DFT results

Task: estimate the LDA result for Al6PAs5 (Cm) (remark: doubtful: it includes the strain energy of another functional's geometry).
Answer: ΔHf -0.5 eV per atom

Q: What does r2SCAN+D3(BJ)-ATM give for B_i^× in Ta3Ru4Cu intermetallic (Pmmm) (32-atom simulation cell)?
A: The N(E) within ~0.4 eV of EF is 0.506 states/eV per atom.